* RbBiP4O12 [C2/c]: r²SCAN Rb 4p electron count per atom (filled states) 6.0, Rb 4p-band center vs. VBM (occupied states) -8.22 eV, Bi 6s electron count per atom (filled states) 1.9, Bi 6s-band center vs. VBM (occupied states) -7.32 eV, Bi 6p electron count per atom (filled states) 1.1, Bi 6p-band center vs. VBM (occupied states) -4.87 eV
* Tl2MnCl2F2 [I4/mmm]: r²SCAN+U+rVV10 Cl 3p electron count per atom (filled states) 5.5, Cl 3p-band center vs. VBM (occupied states) -2.44 eV, F 2p electron count per atom (filled states) 5.7, F 2p-band center vs. VBM (occupied states) -3.97 eV
* KZnPuS3 [Cmcm]: r²SCAN+rVV10 K 3p electron count per atom (filled states) 6.0, K 3p-band center vs. VBM (occupied states) -14.31 eV, Zn 3d electron count per atom (filled states) 10, Zn 3d-band center vs. VBM (occupied states) -7.61 eV, Pu 6d electron count per atom (filled states) 2.1, Pu 5f electron count per atom (filled states) 5.3
* Sc2FeAl3 [P63/mmc]: r²SCAN Sc 3d electron count per atom (filled states) 1.8, occupied Sc 3d band center relative to the Fermi level -1.59 eV, Fe 3d electron count per atom (filled states) 6.7, occupied Fe 3d band center relative to the Fermi level -2.48 eV, Al 3p electron count per atom (filled states) 2.6, occupied Al 3p band center relative to the Fermi level -3.12 eV
* K3CePu3Se8 [R-3m]: r²SCAN+rVV10 Pu 5f electron count per atom (filled states) 5.2, occupied Pu 5f band center relative to the Fermi level -1.08 eV, Se 4p electron count per atom (filled states) 4.6, occupied Se 4p band center relative to the Fermi level -2.37 eV
* Mn2Co [Pnma]: r²SCAN Mn 3d electron count per atom (filled states) 5.7, occupied Mn 3d band center relative to the Fermi level -3.02 eV, Co 3d electron count per atom (filled states) 7.9, occupied Co 3d band center relative to the Fermi level -2.26 eV
* Zr2TiNi2Pd2As4 [Pm]: r²SCAN Pd 4d electron count per atom (filled states) 9.2, occupied Pd 4d band center relative to the Fermi level -4.05 eV, As 4s electron count per atom (filled states) 1.6, occupied As 4s band center relative to the Fermi level -12.10 eV, As 4p electron count per atom (filled states) 3.8, occupied As 4p band center relative to the Fermi level -4.20 eV
* Rh5Cu2SiB2 [P4/mbm]: r²SCAN Rh 4d electron count per atom (filled states) 8.3, occupied Rh 4d band center relative to the Fermi level -3.03 eV, Cu 3d electron count per atom (filled states) 9.7, occupied Cu 3d band center relative to the Fermi level -2.07 eV, Si 3p electron count per atom (filled states) 2.7, occupied Si 3p band center relative to the Fermi level -4.77 eV
* SrIn6Sn2 [P4/mmm]: r²SCAN In 5s electron count per atom (filled states) 1.3, occupied In 5s band center relative to the Fermi level -4.54 eV, In 5p electron count per atom (filled states) 1.7, occupied In 5p band center relative to the Fermi level -3.54 eV, Sn 5s electron count per atom (filled states) 1.5, occupied Sn 5s band center relative to the Fermi level -7.08 eV
* Ag5InSn [C2/c]: r²SCAN Sn 5s electron count per atom (filled states) 1.6, occupied Sn 5s band center relative to the Fermi level -7.48 eV, Sn 5p electron count per atom (filled states) 3.1, occupied Sn 5p band center relative to the Fermi level -3.26 eV
* Cs2KTlAs2 [Ibam]: r²SCAN+rVV10 Cs 5p electron count per atom (filled states) 5.9, Cs 5p-band center vs. VBM (occupied states) -9.55 eV, K 3p electron count per atom (filled states) 6.0, K 3p-band center vs. VBM (occupied states) -14.51 eV, Tl 6s electron count per atom (filled states) 1.3, Tl 6s-band center vs. VBM (occupied states) -5.95 eV
* C11H13NO [P21]: r²SCAN+rVV10 C 2p electron count per atom (filled states) 2.8, C 2p-band center vs. VBM (occupied states) -4.54 eV, H 1s electron count per atom (filled states) 0.7, H 1s-band center vs. VBM (occupied states) -4.98 eV, O 2p electron count per atom (filled states) 4.7, O 2p-band center vs. VBM (occupied states) -2.57 eV
* RhV4S8 [P-1]: r²SCAN Rh 4d electron count per atom (filled states) 7.8, occupied Rh 4d band center relative to the Fermi level -3.33 eV, V 3d electron count per atom (filled states) 3.7, occupied V 3d band center relative to the Fermi level -2.45 eV, S 3p electron count per atom (filled states) 4.5, occupied S 3p band center relative to the Fermi level -3.72 eV
* Ca3(BO3)2 [Pnnm]: r²SCAN B 2p electron count per atom (filled states) 1.0, B 2p-band center vs. VBM (occupied states) -4.02 eV, O 2p electron count per atom (filled states) 5.1, O 2p-band center vs. VBM (occupied states) -2.28 eV
* BaCu2SnSe4 [Ama2]: r²SCAN+rVV10 Sn 5p electron count per atom (filled states) 2.1, Se 4p electron count per atom (filled states) 4.9, Se 4p-band center vs. VBM (occupied states) -3.19 eV
* V2CS [R-3m]: r²SCAN V 3d electron count per atom (filled states) 3.8, occupied V 3d band center relative to the Fermi level -2.96 eV, C 2p electron count per atom (filled states) 3.4, occupied C 2p band center relative to the Fermi level -4.52 eV, S 3p electron count per atom (filled states) 4.7, occupied S 3p band center relative to the Fermi level -4.91 eV